Formula & Space group & Case & Functional & Remark & Result \\
\hline
Au$_2$BaMg & - & slab model of the (11-20) surface, thickness ≈ 14 Å, indices referred to the ordered cell, Cu substituted for the outermost Au & HSE12 & - & DOS within ~0.2 eV of E$_F$ 0.427 states/eV per atom \\
MoSe$_4$Ti & Cm & - & HSE06+D3(BJ) & - & DOS within ~0.2 eV of E$_F$ 0.353 states/eV per atom \\
SrPd2Si2 & I4/mmm & - & r2SCAN+SOC & - & DOS within ~0.2 eV of E$_F$ 0.540 states/eV per atom \\
NiRuSi$_2$Sr & I-4m2 & (100) surface, 8.0 Å thick film & GGA-PBEsol & - & DOS within ~0.2 eV of E$_F$ 0.426 states/eV per atom \\
protactinium(IV) oxide & Fm-3m & (311) surface, 8.1 Å thick film & r²SCAN & - & DOS within ~0.2 eV of E$_F$ 1.217 states/eV per atom \\
InMgPt & I4mm & (100) surface, 15.6 Å thick film & DFT-LDA & - & DOS within ~0.2 eV of E$_F$ 0.277 states/eV per atom \\
CuSb$_2$Y & P4/nmm & - & TASK & - & DOS within ~0.2 eV of E$_F$ 0.271 states/eV per atom \\
CaN$_6$Zr$_5$ & C2/m & (010) surface, 9.7 Å thick film & HSE & doubtful & DOS within ~0.2 eV of E$_F$ 0.263 states/eV per atom \\
AlCu$_6$ & R-3m & (11-20) surface, 5.2 Å thick film & GGA-PBEsol & - & DOS within ~0.2 eV of E$_F$ 0.388 states/eV per atom \\
MgSc$_4$Y & P4/mmm & (101) surface, 9.6 Å thick film & r²SCAN & - & DOS within ~0.2 eV of E$_F$ 1.631 states/eV per atom \\
CaN$_6$Y$_3$Zr$_2$ & C2/m & (100) surface, 21.3 Å thick film & HSE & - & DOS within ~0.2 eV of E$_F$ 0.119 states/eV per atom \\
HfNi$_2$Ti & - & slab model of the (11-20) surface, thickness ≈ 8 Å, indices referred to the ordered cell, Pd substituted for the outermost Ni & GGA-PBEsol & - & DOS within ~0.2 eV of E$_F$ 0.913 states/eV per atom \\
AuBa$_2$Cu & R3m & (11-20) surface, 11.4 Å thick film & r2SCAN+D4 & - & DOS within ~0.2 eV of E$_F$ 0.640 states/eV per atom \\
Cr$_8$Ru$_5$ & - & slab model of the (10-11) surface, ca. 8 Å thick & HISS & - & DOS within ~0.2 eV of E$_F$ 0.661 states/eV per atom \\
Al$_4$CoIr$_2$ & R-3m & - & r2SCAN+rVV10 & - & DOS within ~0.2 eV of E$_F$ 0.512 states/eV per atom \\
Al$_2$MoTi & Imm2 & (010) surface, 8.4 Å thick film & r2SCAN+D3(BJ)-ATM & - & DOS within ~0.2 eV of E$_F$ 0.668 states/eV per atom \\
NPtV$_3$ & C2/m & - & r²SCAN & - & DOS within ~0.2 eV of E$_F$ 0.805 states/eV per atom \\
Al$_2$Pt$_3$ZnZr$_3$ & Amm2 & (010) surface, 6.1 Å thick film & GGA-PBEsol & doubtful & DOS within ~0.2 eV of E$_F$ 1.100 states/eV per atom \\
Al$_2$AuZr & Cmcm & (100) surface, 10.2 Å thick film & HSE & - & DOS within ~0.2 eV of E$_F$ 0.448 states/eV per atom \\
AgIn$_2$Ni$_2$ & P3m1 & - & vdW-DF3-opt1 & - & DOS within ~0.2 eV of E$_F$ 0.565 states/eV per atom \\
S$_3$SrY$_2$ & P-3m1 & - & r2SCAN+SOC & - & DOS within ~0.2 eV of E$_F$ 0.319 states/eV per atom \\
TiNiAl6 & C2/m & (010) surface, 9.8 Å film & rVV10 & - & DOS within ~0.2 eV of E$_F$ 0.604 states/eV per atom \\
LaIr2GeSi & I4mm & - & HISS & - & DOS within ~0.2 eV of E$_F$ 0.224 states/eV per atom \\
Pt$_3$Ti$_2$Zn & C2/m & (100) surface, 8.2 Å thick film & HSE & - & DOS within ~0.2 eV of E$_F$ 0.262 states/eV per atom; spin polarization near E$_F$ 0.42 %; max. atomic spin moment m$_s$ 0.781 μB \\